a-In–Ga–Zn–O with cation ratio In:Ga:Zn = 1:4:1, defect-free, quenched sample 3 by LAK ΔSCF on r2SCAN geometries (remark: such values missed their lab check; a learned potential made the glass) → change in the mean binding-energy difference O 1s less In 3d (relative to crystalline In2O3) 0.25 eV, change in the mean binding-energy difference O 1s less Ga 2p (relative to crystalline β-Ga2O3) -0.09 eV, change in the mean binding-energy difference O 1s less Zn 2p (relative to crystalline ZnO) -0.20 eV